Simulation summary

CaVAs$_2$O$_8$ (No. 12); MACE-MPA-0 (machine-learned potential); K$_0$ 62 GPa
Mg6La2Ge3, (10-10) film, about 7 Å thick (on the ordered crystal's own axes); PBEsol; lattice constant a 4.333 angstrom; b-axis lattice constant 8.196 angstrom; average nearest-neighbor distance 2.777 angstrom; thickness t measured between outermost atomic centres 5.378 angstrom
TlMnSbI$_6$(11-20) surface (No. 149), 7.5 Å film; HSE06; surface formation energy 0.05 J/m2
ScPtNiSn (F-43m); PET-OMat-S (machine-learned potential); E$_f$ -0.72 eV/atom
Ir$_4$PtAl$_5$ (No. 123); HSE06 (remark: doubtful: it includes the strain energy of another functional's geometry); E$_f$ -1.14 eV/atom
ZrS (P4/nmm), Pb substituting for Zr, 1 in 16; PBEsol; density of states N(E) averaged over approximately E$_F$ ± 0.4 eV 0.564 states/eV per atom
CaMnGe$_2$O$_7$ (No. 5), neutral manganese on the germanium site (MnGe), 33-atom cell, from the pure elements; HSE06; E$_{form}$ 1.22 eV
Ag2GeTe3 (Cmc21), (110) surface, 6.6 Å film; PET-OMat-S+D3(BJ) (machine-learned potential); surface formation energy 0.37 J/m2
HfSnPtS$_6$ (No. 149), 2D slab, 4 layers; rVV10; calculated energy band gap 1.10 eV
Mg5In (R32), (10-10) surface, 4.7 Å film; WC; electron work function 3.21 eV
BaCaZnAs$_2$(110) surface (No. 36), 8.4 Å film; HSE06; ionisation energy 3.33 eV
ordered Ba$_{0.5}$Sr$_{0.5}$WO$_4$(100) surface (No. 119), 3.9 Å film; r2SCAN+rVV10 (remark: doubtful: it includes the strain energy of another functional's geometry); surface formation energy 0.44 J/m2